compound  system  functional  remark  pseudocubic lattice parameter, shortest axis [Å]  pseudocubic lattice parameter bpc, with apc ≤ bpc ≤ cpc [Å]  long-axis lattice parameter of the pseudocubic cell [Å]
monoclinic (P21/c) Hf₀.₅Zr₀.₅O₂ with S on 1.56% of the anion sites  0 GPa, Hf₁₆Zr₁₆O₆₃S quasirandom supercell, single configuration  PBEsol  not checked against measurements  5.115  5.230  5.251
HfO₂ + 6.25 at.% Ba (cation basis), orthorhombic Pbca, antipolar, with 3.12% of O sites empty to balance the dopant charge  Hf₃₀Ba₂O₆₂ SQS supercell, one configuration, matched to the polar phase's (001) plane at +2% biaxial strain, own lowest-energy orientation  r2SCAN+rVV10  not checked against measurements  4.937  5.114  5.384
ZrO₂ + 6.25 at.% In (cation basis), orthorhombic Pbca, antipolar, with 1.56% of O sites empty to balance the dopant charge  Zr₃₀In₂O₆₃ SQS supercell, one configuration, matched to the polar phase's (001) plane at 0% biaxial strain, own lowest-energy orientation  r2SCAN+rVV10  not checked against measurements  5.048  5.069  5.269
monoclinic HfO₂ (P21/c) alloyed with Y and V at 3.12% and 3.12% of the metal sites, respectively  0 GPa, Hf₃₀YVO₆₄ quasirandom supercell, single configuration  HSE06  not checked against measurements  5.130  5.161  5.327
cation–anion co-doped tetragonal ZrO₂ (P42/nmc) with La on 6.25% of cation sites and Cl on 3.12% of anion sites  0 GPa, Zr₃₀La₂O₆₂Cl₂ quasirandom supercell, single configuration  r2SCAN+rVV10  not checked against measurements; the tetragonal cell is distorted, and is tetragonal only on average  5.158  5.204  5.267
HfO₂ + 6.25 at.% Nd (cation basis), orthorhombic Pbca, antipolar, with 1.56% of O sites empty to balance the dopant charge  Hf₃₀Nd₂O₆₃ SQS supercell, one configuration, matched to the polar phase's (111) plane at -2% biaxial strain, own lowest-energy orientation  PBEsol  not checked against measurements  4.980  5.044  5.206
polar o-ZrO₂ with 12.5% of the cations replaced by La and 3.12% of the O sites left vacant as compensation  Zr₂₈La₄O₆₂ SQS supercell, one configuration, matched to the polar phase's (001) plane at -2% biaxial strain, own lowest-energy orientation  PBEsol  not checked against measurements; the best-oriented polar phase is strongly distorted  5.025  5.152  5.314
monoclinic (P21/c) Hf0.5Zr0.5O2 with La on 6.25% of the cation sites, Y on 6.25% of the cation sites and compensating vacancies on 3.12% of the O sites  stress-free, one quasi-random Hf14Zr14La2Y2O62 cell  HSE06  not checked against measurements  5.183  5.231  5.339